Simulation summary

formula & space group & system & functional & remark & result \\
\hline
non-crystalline In-Ga oxide of metal composition In:Ga = 1:2 & - & O atom (bonded to 2 In and 1 Ga; 2.66 Å from the defect) at interstitial H (charge -1; as H on metal; nearest metals Ga at 1.6 Å, In at 1.9 Å, Ga at 2.9 Å, Ga at 3.3 Å and In at 3.6 Å) & DFT (r2SCAN) & not checked against measurements; a learned potential made the glass; usually not the lowest form at this charge; without the cell's charged background, about 0.2 eV higher per unit of positive charge; with the core hole its sign may differ & O 1s binding energy shift without final-state effects, relative to the O average in the defect-free film -0.60 eV; initial-state oxygen 1s core-electron binding energy minus that of the same atom without the defect -0.36 eV \\
SF6 adsorbed on bare monoclinic HfO2(001) & - & coverage 0.95 per nm², intact & r²SCAN+rVV10 & the surface is metastable, as it has a lower form & net atoms-in-molecules (Bader) charge on the adsorbate -0.02 e; adsorption-induced change in vacuum level, ΔE$_{vac}$ -0.60 eV \\
Σ5 symmetric tilt grain boundary in fcc Ir with boundary plane (210) and tilt axis [001] & - & pulled along its normal at 0 K with the lateral lattice held, 30-site bicrystal 3.9 Å across at its narrowest with boundaries 13 Å apart, 450 eV cutoff, strain counted from the clean bicrystal's length, tension positive & DFT (PBEsol) & not fully relaxed; a rearranged structure's, as it has already given way in part & normal stress at 21% strain 15.4 GPa \\
hexagonal La2O3 & P-3m1 & Zr on La's site next to interstitial H, in its lowest form at each charge & DFT (r2SCAN) & not checked against measurements & lowest principal value of the elastic dipole tensor for q = +2, E$_F$ = E$_{VBM}$ (positive = expansive) -4.6 eV; intermediate principal value of the elastic dipole tensor (positive = expansive) for charge state +2, Fermi level at the VBM -1.2 eV; highest elastic dipole principal value for the defect with charge +2, Fermi level at the top of the valence band (expansion positive) 5.5 eV \\
hydroxylated α-Al2O3(0001), with 15.3 bridging OH per nm² & - & reaction O-H* + SiH3Me → O-SiH2Me* + H2 (first ligand exchange), 1.37 nm² cell & rev-vdW-DF2//r²SCAN+rVV10 & not checked against measurements & energy change on reactant adsorption (adsorbed minus separated) -0.35 eV; overall reaction energy ΔE (isolated reactants → isolated products) -0.74 eV; energy of the separated products relative to the separated reactants for the best site identified -1.02 eV; reaction energy ΔE$_r$ before product desorption, referenced to the separated reactants -0.84 eV; desorption energy of the gas-phase product 0.10 eV \\
amorphous Ga-Zn oxide (Ga:Zn = 5:1) & - & O atom (neighbours Ga at 1.81 Å (which has 5 O), Ga at 1.83 Å (5 O), Zn at 1.99 Å (4 O); 3.27 Å from the defect) at an O vacancy holding one H (charge -1; as H on metal; the missing O was bonded to 2 Ga and 2 Zn; nearest metals Zn at 1.6 Å, Ga at 1.8 Å, Ga at 2.1 Å, Zn at 2.2 Å and Ga at 3.2 Å) & HSE06 ΔSCF on r²SCAN geometries & not checked against measurements; a learned potential made the glass; metals trap two of the electrons; without the cell's charged background, about 0.2 eV higher per unit of positive charge & ΔBE(O 1s) relative to the O mean in the defect-free film -0.79 eV \\
V_O defect in the interface region of HfSiO$_4$ on Si(001) & - & 5.6 Å into the amorphous HfSiO4 from interface 1, the upper (001) face of Si against HfSiO4, at a site bonded to 1 Hf + 1 Si & DFT (r2SCAN) & one site in one model; one charge is only metastable; the same calculation in HSE06 missed its lab check & (+1/0) charge transition level above the Si VBM -0.46 eV \\
non-crystalline In-Zn oxide of metal composition In:Zn = 2:1 & - & O atom (neighbours In at 2.13 Å (which has 6 O), In at 2.17 Å (5 O), In at 2.18 Å (5 O), In at 2.24 Å (5 O)), defect-free, quenched sample 2, 1 eV broadening, energy scale calibrated to ZnO's measured peak & r²SCAN with a full core hole & not checked against measurements; a learned potential made the glass & oxygen K-edge photoabsorption cross section at peak 1 of 2 1.04 Mb; O K-edge absorption cross section at the 2nd of 2 peaks 0.79 Mb \\
c-elemental silicon & - & (Se$_{\mathrm{Si}}$ + As$_{\mathrm{Si}}$) complex, charge 0, spin 1/2, about C3v symmetry, nucleus: Si with 4 Si at 2.36 Å, 3.68 Å from the atom with the most spin, mean of 6 alike & r²SCAN on HSE06 geometries & probably depends on the cell's size; the isotropic part lacks core polarization & ²⁹Si a$_{iso}$ -14.6 MHz; anisotropic ²⁹Si hyperfine constant b (A∥ = a + 2b) -0.75 MHz \\
amorphous SiO$_2$ terminated with free OH groups at 1.4 per nm² & - & etch step (*O)3Si(OH) + HCl(g) → (*O)2SiCl(OH) + *OH (HCl breaking the Si-O back bond), at the Si that starts bonded to O at 1.62, O at 1.63, O at 1.65 and O at 1.66 Å, whose 1.66 Å bond breaks, 1.45 nm² cell & r²SCAN+rVV10 & one patch of a glass that a learned potential made; one site of one small amorphous model; the surface is metastable, as it has a lower form; charges from the smooth valence density & QTAIM charge of the reacting Si atom in the transition state 3.18 e; QTAIM charge of the reacting O atom in the transition state -1.54 e; QTAIM charge of the reacting Cl atom in the transition state -0.69 e; QTAIM charge of the reacting H atom in the transition state 0.64 e \\
gaseous SnMe3(NCO) & - & name: (isocyanato)trimethyltin & G0W0@ωB97X-D3(BJ)//ωB97X-D3(BJ) & not checked against measurements & binding energy of occupied level 2 counted down from the HOMO, degenerate levels counted once 11.2 eV; binding energy of occupied level 3 counted down from the HOMO, degenerate levels counted once 13.5 eV; binding energy of occupied level 4 counted down from the HOMO, degenerate levels counted once 14.4 eV; binding energy of occupied level 5 counted down from the HOMO, degenerate levels counted once 14.7 eV; binding energy of occupied level 6 counted down from the HOMO, degenerate levels counted once 15.1 eV; binding energy of occupied level 7 counted down from the HOMO, degenerate levels counted once 16.4 eV \\
In vacancy near the interface of Al$_2$O$_3$ on In-terminated InP(001) & - & 1.2 Å into the InP from interface 1, the upper cation-terminated (001) face of InP against Al2O3, at a site bonded to 2 O + 2 P, Fermi level at the VBM of InP, against tetragonal In & hybrid DFT (HSE06) & one site in one model; the defect moves or rebonds away from this site; a charge may be bound only by the small cell; a hybrid's energy for a metal is a doubtful reference; not checked against measurements & formation energy (q = +3) 0.11 eV; formation energy (q = +2) 0.82 eV \\
CoSi$_2$(111) without adsorbates, its outer trilayer consisting of one Co plane between two Si planes & - & surface Si atom (bonded to 3 Co and 3 Si, and to Cl of the adsorbate; 0.1 Å below the adsorbate-free surface's top heavy atom; one of 2 alike) beside reacted NbCl5 (split into Cl3Nb (on Co and Si) and 2 × Cl (on Si)), coverage 0.91 per nm² & r²SCAN on r²SCAN+rVV10 geometries & other products may be lower & Si Bader charge (ground state) 0.99 e; q$_{Bader}$(Si) with the core hole (hole charge included) 0.07 e \\
Mn substitutionals on Ti sites at the (101) TB in C54 TiSi$_2$ & - & 1.24 solute atoms per nm², with a the shortest axis and c the longest & DFT (r2SCAN) & not checked against measurements & segregation energy from the same sort of site in bulk TiSi$_2$ (negative if bound) at the most stable site -0.06 eV \\
Aurivillius-phase strontium bismuth tantalum oxide & Cmc2$_1$, orthorhombic & Mn$_{\mathrm{Sr}}$ center, with the pure elements as reservoirs & hybrid DFT (HSE06) & an unsure finite-size correction; a hybrid suits this metal reservoir poorly; not checked against measurements & formation energy E$_f$ of the defect with charge +5 for a Fermi level at the top of the valence band -0.20 eV \\
amorphous oxide with a metal composition of In:Ga:Zn = 10:1:1 & - & O atom (bonded to 4 In; 3.01 Å from the defect) at interstitial H (charge -1; as a hydroxyl; nearest metals In at 2.5 Å, In at 2.7 Å, In at 2.8 Å, Ga at 2.8 Å and Ga at 2.9 Å) & DFT (r2SCAN) & not checked against measurements; a learned potential made the glass; it may ionize in a larger cell; metals trap two of the electrons, and in HSE06 such forms are almost never as stable as charge +1; without the cell's charged background, about 0.2 eV higher per unit of positive charge; with the core hole its sign may differ & O 1s binding energy shift without final-state effects, relative to the O average in the defect-free film 0.07 eV; initial-state oxygen 1s core-electron binding energy minus that of the same atom without the defect -0.20 eV \\
CH$_3$C(CH$_3$)N(ads) → CH$_3$C(CH$_2$)N(ads) + H(ads) on NiSi(010) (Ni/Si termination, b < a < c) & - & - & RPBE//rev-vdW-DF2 & not checked against measurements & reaction energy with each species adsorbed separately 0.20 eV \\
dissociation of adsorbed H$_2$ into 2 adsorbed H on Al-terminated Al$_3$Ti(110) precovered with Cl at 11.4 atoms/nm² & - & 1.4 nm² cell & harmonic transition-state theory on r²SCAN+rVV10//rev-vdW-DF2 & the same calculation in rev-vdW-DF2 missed its lab check on clean surfaces' barriers; the layer has a lower arrangement that the search missed; the barrier may be far too high, as the path may not begin at the reactant's lowest pose; the surface itself rearranges; may include a further rebuilding of the surface; a lower path may have been missed; DFT didn't follow the whole path & log10 of the reactive sticking coefficient at 300 °C, neglecting site blocking by the layer -6.8 \\
rutile titanium(IV) oxide & P4$_2$/mnm, tetragonal & Cu$_{\mathrm{Ti}}$ center, net spin 1 μB at charge -2 and 0 μB at charge -3 & HISS & depends on the cell's size; such values missed their lab check & reorganization energy in charge state -2, from the optimized geometry of charge state -3 0.86 eV; dimensionless Huang–Rhys coupling constant S for the defect relaxing in charge state -2 from its charge -3 geometry 17; effective vibrational energy ħΩ of the charge -2 state along the -2/-3 configuration coordinate 42 meV; reorganization energy in charge state -3, from the optimized geometry of charge state -2 0.83 eV; dimensionless Huang–Rhys coupling constant S for the defect relaxing in charge state -3 from its charge -2 geometry 19; effective vibrational energy ħΩ of the charge -3 state along the -2/-3 configuration coordinate 36 meV \\
F-decorated N dangling bond with two Si neighbours near the interface of Si$_3$N$_4$ on the polar surfaces of Al$_{0.25}$Ga$_{0.75}$N & - & 4.6 Å into the amorphous Si3N4 from interface 2, the N face, (000-1), of Al0.25Ga0.75N against Si3N4 & hybrid DFT (HSE06) & one site in one model; shallow levels aren't counted; a lower structure may be missing; the passivant doesn't stay bonded at the defect; the defect moves or rebonds away from this site; a nearby site is lower; a lower state of another sort isn't counted; the carrier is trapped on other atoms nearby & stable charge state at the VBM of Al$_{0.25}$Ga$_{0.75}$N 1 e; lowest-energy charge state with the Fermi level at the Al$_{0.25}$Ga$_{0.75}$N CBM -2 e \\
Li/Ta co-substituted AlN in the layered hexagonal phase, kept flat, with cation-site fractions of 8.33% and 8.33%, respectively & - & stress-free, one quasi-random Al40Li4Ta4N48 cell & r²SCAN+rVV10 & - & ECN(Al) 4.4; average first-shell bond length of Al 1.938 Å; ECN(Li) 4.7; average first-shell bond length of Li 2.077 Å; ECN(Ta) 4.6; average first-shell bond length of Ta 1.985 Å \\
first saddle point for aqueous hydrolysis of the Si-N bond of Si(NH$_2$)$_3$-NH$_2$, a cluster model of silicon nitride, by water & - & no further explicit waters, etchant at 1 mol/L, associative path; at this point: Si-O forms and H transfer & ωB97M-V/SMD//B3LYP-D4 & - & Wiberg bond order between the central Si and the leaving N 0.50; net atomic charge of the silicon centre from intrinsic atomic orbitals 1.74 e; IAO-derived partial atomic charge on the N being displaced -0.80 e; Wiberg index for the partially formed Si-O bond 0.19 \\
Mg substituting for W in amorphous Ta$_{40}$W$_{35}$Si$_{25}$ & - & mean over sites & RPBE on r²SCAN geometries & not checked against measurements; a learned potential made the glass; only 1 site gave a value; sites were chosen for an easy hop of the host's atom & vacancy binding energy, E$_b$, with a neighbouring W vacancy (positive if attractive) -0.09 eV; migration barrier into a neighboring W vacancy 1.39 eV; vacancy-assisted diffusion activation energy measured from the W self-diffusion value (difference of migration barriers, less the binding to the vacancy) -1.11 eV \\
non-crystalline In-Ga oxide of metal composition In:Ga = 1:5 & - & O atom (bonded to 1 In and 2 Ga; 2.80 Å from the defect) at interstitial H (charge -1; as H on metal; nearest metals Ga at 1.6 Å, Ga at 2.9 Å, In at 3.4 Å, In at 3.4 Å and Ga at 3.5 Å) & LAK on r²SCAN geometries & such values missed their lab check; a learned potential made the glass; usually not the lowest form at this charge & ¹⁷O QCC (C_Q) 5.09 MHz \\
clean cubic TaN(100) in a distorted geometry & - & O atom (bonded to C and Si, and to Ta of the surface; O-C 1.43 Å, O-Si 1.84 Å, O-surface Ta 2.21 Å; one of 2 alike) of intact adsorbed Si(OEt)4, coverage 0.65 per nm² & r²SCAN ΔSCF on r²SCAN+rVV10 geometries & not checked against measurements; the thin slab distorts; the surface is metastable, as it has a lower form; the slab is probably too thin, so it may be 0.4 eV off; the hole is probably overscreened in this small cell & core-level O 1s binding-energy shift (relative to O bonded to C and Si in gaseous Si(OEt)4, after adding the adsorbate-free surface's work function) -1.28 eV; final-state (screening) part of the O 1s shift (relative to O bonded to C and Si in gaseous Si(OEt)4, after adding the adsorbate-free surface's work function) -2.44 eV \\
beta-gallium sesquioxide & - & (Si$_{\mathrm{Ga}}$ + Fe$_{\mathrm{Ga}}$) complex, charge +1, spin 5/2, on the Ga site with 4 O at a mean 1.84 Å and the Ga site with 6 O at a mean 2.00 Å, about Cs symmetry, nucleus: Fe with 6 O at 1.95 to 2.12 Å, part of the defect and with the most spin & DD-PBE0 on HSE06 geometries & - & N↑ − N↓ in the atom's Voronoi cell 4.327 electrons \\
clean (001) surface of GaAs in the c(4×4)β structure & - & reaction NH3(g) → NH2* + H* (dissociative adsorption) at the two atoms of one dimer (bare As and bare As), the dimer is the middle one of its block, 1.28 nm² cell & rev-vdW-DF2//r²SCAN+rVV10 & r2SCAN+rVV10 missed its lab check on barriers; other bonds change too & reverse activation barrier E$_a$(rev) 0.44 eV \\
clean Co(0001) & - & ordered monolayer of the carboxylic acid C7H5F9O2 (R-COOH → RCOO* + ½ H2, R = 1H,1H,2H,2H-perfluorohexyl), 3.81 molecules per nm², 2 per cell & optB88-vdW on rev-vdW-DF2 geometries & not checked against measurements; noisy by about 0.05 eV & work function Φ of the uncoated substrate 5.23 eV \\
amorphous oxide with a metal composition of In:Ga:Zn = 3:2:1 & - & Ga atom (bonded to 4 O; 3.74 Å from the defect) at an O vacancy (charge 0; the missing O was bonded to 3 In and 1 Zn; nearest metals In at 1.9 Å, Zn at 1.9 Å, In at 2.1 Å, In at 3.2 Å and Zn at 3.5 Å) & LAK on r²SCAN geometries & such values missed their lab check; a learned potential made the glass; it may ionize in a larger cell & C_Q(⁷¹Ga) 16.0 MHz \\
InGaZnO$_4$ in a low-density amorphous state at 5.24 g/cm³ & - & O atom (bonded to 1 In, 1 Ga and 1 Zn; 3.48 Å from the defect) at an O vacancy holding one H (charge -1; as H on metal; the missing O was bonded to 1 In, 1 Ga and 1 Zn; nearest metals Ga at 1.5 Å, Zn at 1.7 Å, In at 2.3 Å, Zn at 3.0 Å and Zn at 3.3 Å) & HSE06 on r²SCAN geometries & such values missed their lab check; a learned potential made the glass; it may ionize in a larger cell; metals trap two of the electrons, and in HSE06 such forms are almost never as stable as charge +1 & ¹⁷O QCC (C_Q) 4.85 MHz \\
LuPdGe & Imm2 & r2SCAN structure, axes a < c < b & hybrid DFT (HSE06) & - & ballistic conductance per unit area across the (111) plane 0.348 ×10¹⁵ S/m² \\
gallium monophosphide & F-43m, cubic & Ni_Ga at the perfect screw dislocation, Burgers vector 1/2⟨110⟩, line along ⟨110⟩, core structure: glide set, reconstructed with a double period, one defect per 15.4 Å of line & HSE06 on r²SCAN geometries & the same calculation in r2SCAN missed its lab check in Si & dislocation binding energy of the defect with charge -1, positive if attractive 0.46 eV; dislocation binding energy of the defect with charge 0, positive if attractive 0.66 eV; dislocation binding energy of the defect with charge -2, positive if attractive 0.76 eV \\